DD-r²SCANH+SOC predicts that W2S3Se (R3m) (-1.2% biaxial strain in the (0001) plane) has a calculated smallest valence-to-conduction band gap at the same k-point of 2.078 eV.

MACE-MPA-0 (machine-learned potential) gives rubidium sodium silver oxide (RbNa2AgO2) (I4/mmm) a bulk modulus of 33 GPa.